Relaxed structures from a DFT study of Na on Ga's site at the perfect basal screw dislocation in GaN (P63mc)

They can include metastable forms and reference structures, such as a clean host or a free molecule. Learned potentials proposed many of the starting structures, and made any amorphous part.

The defect in the perfect supercell (Ga287N288Na, charge -1, net moment 1 μB), relaxed in r2SCAN:
576
Lattice="16.5425 -15.5511 0 16.5425 15.5511 0 0 0 12.7345" pbc="T T T"
N 18.375 -13.387 0
Ga 14.709 -12.962 0
N 14.701 -11.004 0
N 20.244 -10.98 0
Ga 12.866 -10.371 0
Ga 18.38 -10.411 0
N 12.862 -8.416 0
N 18.38 -8.428 0
N 23.898 -8.417 0
Ga 9.188 -7.779 0
Ga 14.7 -7.776 0
Ga 20.215 -7.791 0
N 9.189 -5.827 0
N 14.701 -5.822 0
N 20.219 -5.829 0
N 25.734 -5.827 0
Ga 7.349 -5.186 0
Ga 12.864 -5.187 0
Ga 18.38 -5.194 0
Ga 23.896 -5.189 0
N 7.352 -3.235 0
N 12.866 -3.234 0
N 18.38 -3.238 0
N 23.894 -3.235 0
N 29.404 -3.236 0
Ga 3.71 -2.59 0
Ga 9.187 -2.594 0
Ga 14.704 -2.599 0
Ga 20.218 -2.6 0
Ga 25.732 -2.597 0
N 3.919 -0.727 0
N 9.202 -0.643 0
N 14.707 -0.645 0
N 20.217 -0.646 0
N 25.727 -0.644 0
N 31.239 -0.644 0
Na 1.83 -0.046 0
Ga 7.353 -0.01 0
Ga 12.868 -0.006 0
Ga 18.38 -0.008 0
Ga 23.891 -0.006 0
Ga 29.405 -0.003 0
N 7.357 1.948 0
N 12.869 1.948 0
N 18.38 1.945 0
N 23.892 1.947 0
N 29.404 1.951 0
Ga 3.661 2.592 0
Ga 9.19 2.585 0
Ga 14.706 2.585 0
Ga 20.218 2.584 0
Ga 25.73 2.587 0
N 9.195 4.541 0
N 14.706 4.538 0
N 20.218 4.535 0
N 25.73 4.539 0
Ga 7.353 5.178 0
Ga 12.867 5.176 0
Ga 18.381 5.176 0
Ga 23.893 5.177 0
N 12.866 7.127 0
N 18.381 7.126 0
N 23.894 7.127 0
Ga 9.192 7.77 0
Ga 14.704 7.763 0
Ga 20.217 7.771 0
N 14.7 9.71 0
N 20.218 9.72 0
Ga 12.868 10.363 0
Ga 18.383 10.377 0
N 18.382 12.335 0
Ga 14.706 12.952 0
N 15.613 -13.597 1.596
Ga 17.466 -12.949 1.579
N 11.943 -11.008 1.592
N 17.446 -10.975 1.615
Ga 15.618 -10.363 1.595
Ga 21.143 -10.367 1.592
N 10.106 -8.418 1.592
N 15.616 -8.407 1.592
N 21.142 -8.409 1.596
Ga 11.945 -7.78 1.592
Ga 17.463 -7.79 1.588
Ga 22.978 -7.779 1.592
N 6.437 -5.835 1.592
N 11.946 -5.826 1.592
N 17.461 -5.829 1.591
N 22.978 -5.824 1.592
Ga 10.107 -5.187 1.592
Ga 15.624 -5.191 1.592
Ga 21.138 -5.192 1.59
Ga 26.653 -5.188 1.592
N 4.605 -3.261 1.608
N 10.11 -3.235 1.592
N 15.624 -3.236 1.592
N 21.137 -3.237 1.591
N 26.649 -3.235 1.592
Ga 6.431 -2.589 1.594
Ga 11.946 -2.596 1.592
Ga 17.461 -2.6 1.591
Ga 22.975 -2.599 1.592
Ga 28.489 -2.596 1.592
N 6.48 -0.642 1.617
N 11.953 -0.643 1.592
N 17.462 -0.646 1.591
N 22.973 -0.645 1.591
N 28.48 -0.642 1.591
Ga 4.619 -0.01 1.583
Ga 10.113 -0.005 1.592
Ga 15.624 -0.007 1.591
Ga 21.136 -0.008 1.591
Ga 26.646 -0.004 1.591
Ga 32.14 0.001 1.61
N 10.114 1.949 1.592
N 15.625 1.946 1.591
N 21.136 1.945 1.592
N 26.647 1.949 1.592
N 4.605 1.952 1.595
Ga 6.433 2.586 1.592
Ga 11.949 2.586 1.592
Ga 17.462 2.584 1.591
Ga 22.974 2.585 1.592
Ga 28.488 2.589 1.591
N 6.442 4.544 1.595
N 11.95 4.539 1.592
N 17.462 4.535 1.591
N 22.974 4.537 1.592
Ga 10.111 5.178 1.591
Ga 15.625 5.176 1.592
Ga 21.137 5.176 1.591
Ga 26.65 5.18 1.591
N 10.112 7.132 1.592
N 15.625 7.127 1.593
N 21.138 7.126 1.591
Ga 11.949 7.77 1.592
Ga 17.463 7.77 1.59
Ga 22.976 7.768 1.591
N 11.948 9.722 1.592
N 17.462 9.72 1.591
Ga 15.619 10.352 1.591
Ga 21.14 10.354 1.596
N 15.605 12.291 1.592
Ga 17.45 12.938 1.613
N 0.782 -0.735 1.824
N 18.381 -13.595 3.188
Ga 14.702 -12.962 3.183
N 14.696 -11.006 3.187
N 20.22 -11.004 3.184
Ga 12.862 -10.371 3.185
Ga 18.38 -10.364 3.187
N 12.862 -8.416 3.184
N 18.383 -8.407 3.188
N 23.899 -8.417 3.184
Ga 9.188 -7.78 3.184
Ga 14.702 -7.778 3.184
Ga 20.22 -7.778 3.185
N 9.19 -5.828 3.184
N 14.702 -5.824 3.185
N 20.22 -5.823 3.185
N 25.734 -5.827 3.184
Ga 7.351 -5.187 3.183
Ga 12.865 -5.188 3.184
Ga 18.38 -5.192 3.182
Ga 23.896 -5.189 3.184
N 7.358 -3.238 3.186
N 12.867 -3.234 3.183
N 18.38 -3.236 3.183
N 23.893 -3.235 3.184
N 29.403 -3.237 3.185
Ga 3.678 -2.597 3.18
Ga 9.191 -2.595 3.185
Ga 14.705 -2.598 3.183
Ga 20.218 -2.6 3.183
Ga 25.732 -2.597 3.184
N 3.684 -0.644 3.187
N 9.21 -0.643 3.191
N 14.708 -0.645 3.183
N 20.217 -0.646 3.183
N 25.727 -0.643 3.183
N 31.203 -0.643 3.206
Ga 1.844 0.003 3.199
Ga 7.372 0 3.194
Ga 12.869 -0.006 3.184
Ga 18.38 -0.008 3.183
Ga 23.891 -0.006 3.183
Ga 29.386 0 3.191
N 12.87 1.948 3.184
N 18.381 1.945 3.183
N 23.892 1.947 3.183
N 7.362 1.954 3.188
N 29.398 1.953 3.186
Ga 3.677 2.587 3.176
Ga 9.194 2.589 3.185
Ga 14.706 2.585 3.183
Ga 20.218 2.585 3.183
Ga 25.73 2.587 3.183
N 9.197 4.543 3.185
N 14.706 4.537 3.184
N 20.218 4.536 3.183
N 25.73 4.54 3.184
Ga 7.356 5.179 3.184
Ga 12.868 5.178 3.183
Ga 18.38 5.176 3.183
Ga 23.893 5.178 3.184
N 12.867 7.13 3.184
N 18.38 7.127 3.183
N 23.893 7.129 3.185
Ga 9.192 7.771 3.184
Ga 14.706 7.767 3.185
Ga 20.22 7.764 3.185
N 14.703 9.717 3.187
N 20.222 9.709 3.188
Ga 12.867 10.363 3.184
Ga 18.386 10.351 3.188
N 18.391 12.291 3.197
Ga 14.703 12.958 3.181
N 15.621 -13.601 4.776
Ga 17.463 -12.961 4.773
N 11.941 -11.008 4.777
N 17.459 -11.005 4.779
Ga 15.622 -10.372 4.775
Ga 21.138 -10.372 4.773
N 10.106 -8.418 4.776
N 15.622 -8.416 4.776
N 21.14 -8.416 4.776
Ga 11.945 -7.78 4.776
Ga 17.461 -7.778 4.776
Ga 22.977 -7.781 4.775
N 6.434 -5.829 4.776
N 11.946 -5.826 4.776
N 17.46 -5.823 4.776
N 22.976 -5.826 4.775
Ga 10.108 -5.188 4.776
Ga 15.622 -5.188 4.776
Ga 21.138 -5.189 4.776
Ga 26.653 -5.188 4.776
N 4.599 -3.237 4.778
N 10.113 -3.236 4.777
N 15.624 -3.234 4.775
N 21.137 -3.235 4.776
N 26.649 -3.236 4.776
Ga 6.435 -2.595 4.775
Ga 11.949 -2.597 4.776
Ga 17.462 -2.599 4.775
Ga 22.975 -2.598 4.775
Ga 28.488 -2.596 4.776
N 0.917 -0.644 4.805
N 6.443 -0.642 4.779
N 11.957 -0.643 4.777
N 17.463 -0.645 4.775
N 22.971 -0.645 4.774
N 28.472 -0.643 4.782
Ga 4.602 -0.003 4.772
Ga 10.119 -0.003 4.779
Ga 15.626 -0.007 4.775
Ga 21.135 -0.007 4.774
Ga 26.641 -0.004 4.778
Ga 32.164 -0.007 4.774
N 15.625 1.946 4.775
N 21.136 1.946 4.775
N 26.645 1.949 4.776
N 4.599 1.953 4.775
N 10.116 1.951 4.777
Ga 6.435 2.589 4.775
Ga 11.951 2.588 4.776
Ga 17.462 2.584 4.775
Ga 22.973 2.585 4.775
Ga 28.485 2.589 4.777
N 6.436 4.544 4.776
N 11.951 4.54 4.776
N 17.462 4.536 4.775
N 22.974 4.537 4.775
Ga 10.112 5.18 4.776
Ga 15.625 5.176 4.776
Ga 21.137 5.176 4.776
Ga 26.648 5.18 4.776
N 10.112 7.133 4.776
N 15.624 7.127 4.777
N 21.138 7.125 4.777
Ga 11.95 7.771 4.776
Ga 17.462 7.767 4.776
Ga 22.974 7.771 4.775
N 11.948 9.723 4.776
N 17.46 9.715 4.778
Ga 15.626 10.364 4.774
Ga 21.137 10.364 4.775
N 15.624 12.316 4.774
Ga 17.467 12.957 4.773
N 18.384 -13.593 6.367
Ga 14.705 -12.965 6.367
N 14.7 -11.009 6.367
N 20.221 -11.005 6.367
Ga 12.865 -10.372 6.367
Ga 18.38 -10.372 6.367
N 12.864 -8.417 6.367
N 18.381 -8.415 6.367
N 23.898 -8.417 6.367
Ga 9.188 -7.779 6.367
Ga 14.703 -7.78 6.367
Ga 20.219 -7.781 6.367
N 9.19 -5.827 6.367
N 14.703 -5.826 6.367
N 20.219 -5.825 6.367
N 25.733 -5.827 6.367
Ga 7.351 -5.187 6.367
Ga 12.865 -5.189 6.367
Ga 18.38 -5.189 6.367
Ga 23.895 -5.189 6.367
N 7.356 -3.235 6.367
N 12.869 -3.235 6.367
N 18.381 -3.234 6.367
N 23.892 -3.236 6.367
N 29.408 -3.235 6.367
Ga 3.678 -2.594 6.367
Ga 9.192 -2.595 6.367
Ga 14.706 -2.597 6.367
Ga 20.218 -2.598 6.367
Ga 25.73 -2.597 6.367
N 3.686 -0.64 6.367
N 9.198 -0.642 6.367
N 14.71 -0.644 6.367
N 20.218 -0.645 6.367
N 25.72 -0.644 6.367
N 31.238 -0.642 6.367
Ga 1.851 0.006 6.367
Ga 7.357 -0.002 6.367
Ga 12.873 -0.005 6.367
Ga 18.38 -0.008 6.367
Ga 23.887 -0.006 6.367
Ga 29.403 -0.004 6.367
N 12.871 1.948 6.367
N 18.38 1.945 6.367
N 23.89 1.947 6.367
N 7.358 1.952 6.367
N 29.404 1.95 6.367
Ga 3.68 2.59 6.367
Ga 9.193 2.589 6.367
Ga 14.707 2.585 6.367
Ga 20.218 2.583 6.367
Ga 25.728 2.588 6.367
N 9.194 4.543 6.367
N 14.707 4.537 6.367
N 20.218 4.535 6.367
N 25.728 4.541 6.367
Ga 7.354 5.18 6.367
Ga 12.87 5.179 6.367
Ga 18.381 5.175 6.367
Ga 23.892 5.179 6.367
N 12.869 7.132 6.367
N 18.382 7.126 6.367
N 23.893 7.131 6.367
Ga 9.192 7.771 6.367
Ga 14.707 7.772 6.367
Ga 20.219 7.769 6.367
N 14.705 9.724 6.367
N 20.22 9.72 6.367
Ga 12.868 10.364 6.367
Ga 18.382 10.363 6.367
N 18.383 12.312 6.367
Ga 14.707 12.957 6.367
N 0.917 -0.643 7.93
N 15.621 -13.601 7.959
Ga 17.463 -12.961 7.962
N 11.941 -11.008 7.957
N 17.459 -11.005 7.955
Ga 15.622 -10.372 7.959
Ga 21.138 -10.372 7.961
N 10.106 -8.418 7.958
N 15.622 -8.416 7.959
N 21.14 -8.416 7.958
Ga 11.945 -7.78 7.959
Ga 17.461 -7.778 7.958
Ga 22.977 -7.781 7.959
N 6.434 -5.829 7.959
N 11.946 -5.826 7.959
N 17.46 -5.823 7.958
N 22.976 -5.826 7.959
Ga 10.108 -5.188 7.959
Ga 15.622 -5.188 7.959
Ga 21.138 -5.189 7.959
Ga 26.653 -5.188 7.959
N 4.599 -3.236 7.956
N 10.113 -3.236 7.958
N 15.624 -3.234 7.959
N 21.137 -3.235 7.959
N 26.648 -3.236 7.958
Ga 6.435 -2.595 7.96
Ga 11.949 -2.597 7.958
Ga 17.462 -2.599 7.96
Ga 22.975 -2.598 7.959
Ga 28.488 -2.596 7.958
N 6.443 -0.642 7.955
N 11.957 -0.643 7.957
N 17.463 -0.645 7.959
N 22.971 -0.644 7.96
N 28.471 -0.643 7.952
Ga 4.602 -0.003 7.963
Ga 10.119 -0.003 7.955
Ga 15.626 -0.007 7.96
Ga 21.135 -0.007 7.96
Ga 26.641 -0.004 7.956
Ga 32.164 -0.007 7.96
N 15.625 1.946 7.959
N 21.136 1.946 7.959
N 26.645 1.949 7.958
N 4.599 1.953 7.959
N 10.116 1.951 7.957
Ga 6.435 2.589 7.96
Ga 11.951 2.588 7.958
Ga 17.462 2.584 7.959
Ga 22.973 2.585 7.959
Ga 28.485 2.589 7.957
N 6.436 4.544 7.958
N 11.951 4.54 7.958
N 17.462 4.536 7.959
N 22.974 4.537 7.959
Ga 10.112 5.18 7.958
Ga 15.625 5.176 7.959
Ga 21.137 5.176 7.958
Ga 26.648 5.18 7.958
N 10.112 7.133 7.958
N 15.624 7.127 7.958
N 21.138 7.125 7.957
Ga 11.95 7.771 7.959
Ga 17.462 7.767 7.958
Ga 22.974 7.771 7.959
N 11.947 9.723 7.958
N 17.46 9.715 7.956
Ga 15.626 10.364 7.96
Ga 21.137 10.364 7.959
N 15.624 12.316 7.96
Ga 17.467 12.957 7.961
N 18.381 -13.595 9.546
N 14.695 -11.006 9.547
Ga 12.862 -10.371 9.549
Ga 18.38 -10.364 9.547
N 18.383 -8.407 9.546
N 23.899 -8.417 9.55
Ga 14.702 -7.778 9.55
Ga 20.22 -7.778 9.55
N 14.702 -5.824 9.549
N 20.22 -5.822 9.55
N 7.358 -3.238 9.548
N 29.403 -3.237 9.549
Ga 9.191 -2.595 9.55
N 3.684 -0.644 9.548
N 9.21 -0.643 9.543
N 31.203 -0.643 9.528
Ga 1.843 0.003 9.536
Ga 7.372 0 9.54
Ga 29.386 0 9.543
N 7.362 1.954 9.546
N 29.398 1.953 9.548
Ga 9.194 2.589 9.55
N 9.197 4.543 9.549
N 23.893 7.129 9.55
Ga 14.706 7.767 9.549
Ga 20.22 7.764 9.549
N 14.703 9.717 9.547
N 20.222 9.709 9.547
Ga 18.386 10.351 9.547
N 18.391 12.291 9.538
Ga 14.702 -12.962 9.551
N 20.22 -11.004 9.551
N 12.862 -8.416 9.55
Ga 9.188 -7.78 9.551
N 9.19 -5.828 9.55
N 25.734 -5.827 9.55
Ga 7.351 -5.187 9.551
Ga 12.865 -5.188 9.551
Ga 18.38 -5.192 9.552
Ga 23.896 -5.189 9.551
N 12.867 -3.234 9.551
N 18.38 -3.236 9.551
N 23.893 -3.235 9.55
Ga 3.678 -2.597 9.554
Ga 14.705 -2.598 9.551
Ga 20.218 -2.6 9.551
Ga 25.732 -2.597 9.55
N 14.708 -0.645 9.551
N 20.217 -0.646 9.551
N 25.727 -0.643 9.551
Ga 12.869 -0.006 9.551
Ga 18.38 -0.008 9.551
Ga 23.891 -0.006 9.551
N 12.87 1.948 9.55
N 18.381 1.945 9.551
N 23.891 1.947 9.551
Ga 3.677 2.587 9.559
Ga 14.706 2.585 9.551
Ga 20.218 2.585 9.551
Ga 25.73 2.587 9.551
N 14.706 4.538 9.551
N 20.218 4.536 9.551
N 25.73 4.54 9.551
Ga 7.356 5.179 9.551
Ga 12.868 5.178 9.551
Ga 18.38 5.176 9.551
Ga 23.893 5.178 9.55
N 12.867 7.13 9.551
N 18.38 7.127 9.551
Ga 9.192 7.771 9.551
Ga 12.867 10.363 9.55
Ga 14.703 12.958 9.553
N 0.782 -0.734 10.911
N 15.613 -13.597 11.138
N 11.943 -11.008 11.143
N 17.446 -10.975 11.119
Ga 15.618 -10.363 11.139
Ga 21.143 -10.367 11.143
N 10.106 -8.418 11.142
N 15.616 -8.407 11.142
N 21.142 -8.409 11.138
Ga 11.945 -7.78 11.142
Ga 17.463 -7.79 11.146
Ga 22.978 -7.779 11.142
N 6.437 -5.835 11.142
N 11.946 -5.826 11.142
N 17.461 -5.829 11.143
N 22.978 -5.824 11.143
Ga 10.107 -5.187 11.143
Ga 15.624 -5.191 11.142
Ga 21.138 -5.192 11.144
Ga 26.653 -5.188 11.142
N 4.605 -3.261 11.127
N 10.11 -3.235 11.143
N 15.624 -3.236 11.143
N 21.137 -3.237 11.143
N 26.649 -3.235 11.142
Ga 6.431 -2.589 11.14
Ga 11.946 -2.596 11.143
Ga 17.461 -2.6 11.143
Ga 22.975 -2.599 11.143
Ga 28.489 -2.596 11.142
N 6.48 -0.642 11.118
N 11.953 -0.643 11.142
N 17.462 -0.646 11.143
N 22.973 -0.645 11.143
N 28.48 -0.642 11.143
Ga 10.113 -0.005 11.142
Ga 15.624 -0.007 11.143
Ga 21.136 -0.008 11.143
Ga 26.646 -0.004 11.143
Ga 32.141 0 11.123
N 10.114 1.949 11.142
N 15.625 1.946 11.143
N 21.136 1.945 11.143
N 26.647 1.949 11.142
N 4.605 1.952 11.14
Ga 6.433 2.586 11.142
Ga 11.949 2.586 11.143
Ga 17.462 2.584 11.143
Ga 22.974 2.585 11.143
Ga 28.488 2.589 11.143
N 6.442 4.544 11.14
N 11.95 4.539 11.142
N 17.462 4.535 11.143
N 22.974 4.537 11.142
Ga 10.111 5.178 11.143
Ga 15.625 5.176 11.142
Ga 21.137 5.176 11.143
Ga 26.65 5.18 11.143
N 10.111 7.132 11.143
N 15.625 7.127 11.142
N 21.138 7.126 11.143
Ga 11.949 7.77 11.143
Ga 17.463 7.77 11.144
Ga 22.976 7.768 11.143
N 11.948 9.722 11.142
N 17.462 9.72 11.144
Ga 15.619 10.352 11.143
Ga 21.14 10.354 11.138
N 15.605 12.291 11.142
Ga 17.45 12.939 11.121
Ga 17.466 -12.949 11.155
Ga 4.619 -0.009 11.152
